Calculated properties

- amorphous oxide of In and Zn in the atomic ratio 2:1, Zn atom (bonded to 4 O; 3.75 Å from the defect) at an O vacancy holding one H (charge +1; as H on metal; the missing O was bonded to 3 In and 1 Zn; nearest metals Zn at 2.2 Å, In at 2.2 Å, In at 2.3 Å, In at 2.3 Å and Zn at 3.4 Å): DFT (r2SCAN) (remark: not checked against measurements; a learned potential made the glass; without the cell's charged background, about 0.2 eV higher per unit of positive charge; with the core hole its sign may differ) ΔE$_B$(Zn 1s, initial state) with respect to the pristine-film Zn average -0.23 eV, Zn 1s binding energy shift in the initial-state approximation, relative to the same atom without the defect -0.10 eV
- substrate-free ZrO$_2$ film with a thickness of 8 cation layers, cut parallel to the (011) plane of the polar Pca21 crystal, polar axis [001], HCl-covered surfaces (3 HCl/38 Å² each): r2SCAN+rVV10 (remark: not checked against measurements; includes the effect of the field from its faces' net charge; it may have no barrier to the lower form; only metastable) surface excess energy per unit area relative to the parent crystal and gaseous HCl at 0 K, averaged over both sides 0.001 J m-2, excess energy over the bulk monoclinic (P21/c) polymorph and free HCl molecules at 0 K 35.2 meV per cation, relative energy (vs. this slab's lowest-energy structure found) 64 meV per cation
- Se vacancy with added N near the interface of amorphous HfO2 on monolayer WSe2, 1L-WSe$_2$ side of interface 1, defect-interface separation 1.6 Å: HSE06+D3(BJ) (remark: one site in one model; this method missed its lab check) isotropic N-14 hyperfine coupling constant of the atom with the largest spin density, charge state 0 26.9 MHz
- monoclinic gallium sesquioxide, substitutional N on the O site neighboring an interstitial H atom ($\mathrm{N_{O}}$–$\mathrm{H_{i}}$), charge 0, at a 3-fold site of O, Cs symmetry, local vibrational mode: the 2nd highest of 3, a bend or wag of H across its bond to N: DFT (r2SCAN) harmonic wavenumber ν̃ 1223 1/cm, harmonic frequency with the defect's H replaced by D 904 1/cm, harmonic frequency ω with nitrogen-15 substituted for the defect's nitrogen-14 atom 1222 1/cm
- non-crystalline InGaZnO$_4$, Zn atom (bonded to 4 O; to 5 O without the defect; 2.54 Å from the defect) at an O vacancy (charge 0; the missing O was bonded to 1 In and 3 Zn; nearest metals Zn at 1.6 Å, Zn at 1.8 Å, In at 1.9 Å, Zn at 2.5 Å and Ga at 3.3 Å): DFT (r2SCAN) (remark: not checked against measurements; a learned potential made the glass; with the core hole its sign may differ) ΔE$_B$(Zn 1s, initial state) with respect to the pristine-film Zn average 0.36 eV, Zn 1s binding energy shift in the initial-state approximation, relative to the same atom without the defect 0.39 eV
- gas-phase dissociative electron attachment e⁻ + Se(vinyl)Cl → SeCl + C2H3⁻: PBE0-D3(BJ)//ωB97X-D3(BJ) (remark: not checked against measurements) 0 K thermochemical threshold energy 2.50 eV
- t-Hf$_{0.5}$Zr$_{0.5}$O$_2$:Mg (P42/nmc) with 6.25% Mg on the cation sublattice and 3.12% charge-compensating V_O on the O sublattice, epitaxially strained to the (111) plane of the polar phase at +2% biaxial strain, in its own lowest-energy orientation, single Hf$_{15}$Zr$_{15}$Mg$_2$O$_{62}$ SQS: r2SCAN+rVV10 (remark: the tetragonal cell is distorted, and is tetragonal only on average) effective number of nearest neighbors of Mg 4.9, mean interatomic distance from Mg to its bonded neighbors 2.055 Å, effective number of nearest neighbors of Hf 6.5, mean interatomic distance from Hf to its bonded neighbors 2.131 Å, effective number of nearest neighbors of Zr 6.8, mean interatomic distance from Zr to its bonded neighbors 2.163 Å
- Ru(0001) surface covered by disordered RuO$_2$ with 3.8 OH/nm² (Ru native-oxide model), reaction Ru(tmm)(CO)3 → Ru(tmm)(CO)2* + CO (Ru(tmm)(CO)3 = tricarbonyl(trimethylenemethane)ruthenium) at a full inhibitor layer of bis(dimethylamino)dimethylsilane (bound by SiMe2(NMe2)2 + H* → SiC4H12N* + C2H7N; 1.9 per nm²), 1.57 nm² surface unit cell: optB88-vdW//r2SCAN+rVV10 (remark: not checked against measurements; a spectator ligand has slipped on or left its metal; from a constrained structure, not a true saddle; its electronic state is in doubt; one patch of a glass that a learned potential made; the constraint may raise the top; the true top may be higher) saddle-point energy relative to the isolated reactants 2.07 eV, E$_a$ from the adsorbed state 2.81 eV, ΔE$_{TS}$, inhibited minus uninhibited surface, each at its best site 1.78 eV